First-principles data

A Sn atom occupying a Ga lattice site complexed with a N vacancy defect (Sn_Ga–Vac_N) in wurtzite gallium(III) nitride (P6₃mc, no. 186) (net spin 1 μB at charge +1 and 0 μB at charge 0) was studied in HISS, where its ΔQ in the one-dimensional configuration coordinate diagram (+1/0) equals 6.23 amu^½ Å and its ΔR_max between charge states +1 and 0 equals 0.45 Å. Ag in an interstitial position (Agᵢ) in α-quartz silicon dioxide (net spin 1 μB at charge 0 and 0 μB at charge -1, in a metastable form at charge 0) was studied in r2SCAN meta-GGA (remark: one charge is never the lowest (negative U)), where its ΔQ in the one-dimensional configuration coordinate diagram (0/-1) equals 2.32 amu^½ Å and its ΔR_max between charge states 0 and -1 equals 0.17 Å. A La atom occupying a Hf lattice site complexed with H in an interstitial position (La_Hf–Hᵢ) in monoclinic hafnia (P2₁/c, no. 14) (net spin 0 μB at charge 0 and 1 μB at charge -1) was studied in HISS (remark: one charge is never the lowest (negative U)), where its ΔQ in the one-dimensional configuration coordinate diagram (0/-1) equals 2.41 amu^½ Å and its ΔR_max between charge states 0 and -1 equals 0.17 Å. N in an interstitial position (Nᵢ) in InGaZnO₄ (IGZO) (P2/m, no. 10) (with its cations ordered, net spin 0 μB at charge +3 and 1 μB at charge +2) was studied in DD-r2SCAN (remark: an unsure charge correction), where its ΔQ in the one-dimensional configuration coordinate diagram (+3/+2) equals 3.46 amu^½ Å and its ΔR_max between charge states +3 and +2 equals 0.16 Å. Pt in an interstitial position (Ptᵢ) in beta-silicon nitride (net spin 1 μB at charge +1 and 0 μB at charge 0) was studied in DD-r2SCAN, where its ΔQ in the one-dimensional configuration coordinate diagram (+1/0) equals 10.04 amu^½ Å and its ΔR_max between charge states +1 and 0 equals 0.69 Å. Within HSE06 hybrid DFT, a Co atom occupying a Zr lattice site (Co_Zr) in monoclinic zirconium dioxide (P2₁/c, no. 14) (net spin 5 μB at charge 0 and 4 μB at charge -1) is found to have a ΔQ in the one-dimensional configuration coordinate diagram (0/-1) of 2.93 amu^½ Å and a ΔR_max between charge states 0 and -1 of 0.26 Å. A Mo atom occupying a Si lattice site (Mo_Si) in 4H-silicon carbide (on the quasi-cubic site of Si, net spin 1 μB at charge +1 and 2 μB at charge 0) was studied in HISS, where its ΔQ in the one-dimensional configuration coordinate diagram (+1/0) equals 0.64 amu^½ Å and its ΔR_max between charge states +1 and 0 equals 0.06 Å. A Zn atom occupying a La lattice site (Zn_La) in A-type lanthana (net spin 0 μB at charge -1 and 1 μB at charge -2) was studied in DD-r2SCAN (remark: one charge is never the lowest (negative U)), where its ΔQ in the one-dimensional configuration coordinate diagram (-1/-2) equals 6.47 amu^½ Å and its ΔR_max between charge states -1 and -2 equals 0.69 Å. Within HSE06 hybrid DFT, W on Hf's site in HfZrO4 (Pc) (net spin 1 μB at charge -3 and 0 μB at charge -4) is found to have a ΔQ in the one-dimensional configuration coordinate diagram (-3/-4) of 7.41 amu^½ Å and a ΔR_max between charge states -3 and -4 of 0.47 Å. A Se atom occupying an O lattice site (Se_O) in α-aluminum oxide (net spin 0 μB at charge +2 and 1 μB at charge +1) was studied in HISS (remark: one charge is never the lowest (negative U)), where its ΔQ in the one-dimensional configuration coordinate diagram (+2/+1) equals 7.75 amu^½ Å and its ΔR_max between charge states +2 and +1 equals 0.80 Å. Zn on Hf's site near the interface of amorphous HfO2 on amorphous InGaZn4O7 (1.0 Å into the amorphous HfO2 from interface 1, at a site bonded to 5 O) was studied in HSE06 hybrid DFT (remark: one site in one model; the glass itself may hold the carrier; this method missed its lab check; includes rebonding), where its ΔQ = (Σ mi ΔR_i²)^½ between charge states 0 and -2 equals 12.0 amu^½ Å. A Pt substitutional complexed with a Sn substitutional (Pt_Si–Sn_Si) in silicon-I (net spin 1 μB at charge +1 and 0 μB at charge 0) was studied in r2SCAN meta-GGA (remark: the spin is unsure), where its ΔQ in the one-dimensional configuration coordinate diagram (+1/0) equals 2.28 amu^½ Å and its ΔR_max between charge states +1 and 0 equals 0.11 Å. Within DD-r2SCAN, an O atom occupying a P lattice site complexed with a Zn atom occupying a Ga lattice site (O_P–Zn_Ga) in cubic gallium(III) phosphide (net spin 1 μB at charge -1 and 0 μB at charge -2) (remark: one charge is never the lowest (negative U); the pair isn't bound at some charges) is found to have a ΔQ in the one-dimensional configuration coordinate diagram (-1/-2) of 9.17 amu^½ Å and a ΔR_max between charge states -1 and -2 of 0.90 Å. near-interface V_O in a HfO₂/SiO₂/Si(001) heterostructure (1.6 Å into the amorphous HfO2 from interface 2, the first interface of SiO2 with HfO2, at a site bonded to 3 Hf) was studied in HSE06 hybrid DFT (remark: one site in one model; one charge is only metastable; the glass itself may hold the carrier; the defect moves or rebonds away from this site; this method missed its lab check; includes rebonding), where its ΔQ = (Σ mi ΔR_i²)^½ between charge states +1 and 0 equals 19.8 amu^½ Å. A Sn atom occupying an Al lattice site (Sn_Al) in wurtzite aluminum nitride (P6₃mc, no. 186) (net spin 1 μB at charge 0 and 0 μB at charge -1) was studied in HISS (remark: one charge is never the lowest (negative U)), where its ΔQ in the one-dimensional configuration coordinate diagram (0/-1) equals 3.81 amu^½ Å and its ΔR_max between charge states 0 and -1 equals 0.65 Å. Within HISS, the N–vacancy pair (N_Ge–Vac_Ge) in diamond-cubic germanium (net spin 1 μB at charge -2 and 0 μB at charge -3) is found to have a ΔQ in the one-dimensional configuration coordinate diagram (-2/-3) of 2.84 amu^½ Å and a ΔR_max between charge states -2 and -3 of 0.14 Å. Within HSE06 hybrid DFT, the oxygen vacancy near the interface of nitridation-treated SiO₂ on the polar surfaces of 4H-SiC (4.6 Å into the amorphous SiO2 from interface 1, the Si face, (0001), of 4H-SiC against nitrided SiO2, at a site bonded to 2 Si) (remark: one site in one model; this method missed its lab check; includes rebonding) is found to have a ΔQ = (Σ mi ΔR_i²)^½ between charge states +2 and 0 of 17.0 amu^½ Å. Within HSE06 hybrid DFT, an O vacancy near the interface of SiO2 on Si3N4 (1.5 Å into the amorphous SiO2 from interface 1, at a site bonded to 2 Si) (remark: one site in one model; includes a wider rearrangement of the stack; not converged with the cell's size; this method missed its lab check; includes rebonding) is found to have a ΔQ = (Σ mi ΔR_i²)^½ between charge states +2 and 0 of 19.7 amu^½ Å.